First-principles data

* cubic AlRu (space group Pm-3m, no. 221), substitutional Mn on the Ru sublattice at an anti-phase boundary on (112), R = 1/2[11-1], after in-plane sliding away from the ideal structure: DFT (r2SCAN) (remark: not checked against measurements) E_seg at the site nearest the fault plane, negative for binding -0.192 eV